DFT results

formula; symmetry; functional; result
AgNO4Rb2; P2_1, monoclinic; derived from DFT (r2SCAN); r2SCAN mean-field band gap underlying one-shot GW 1.03 eV
MnRh; Pm-3m; r2SCAN+rVV10; ΔH_f -0.4 eV atom⁻¹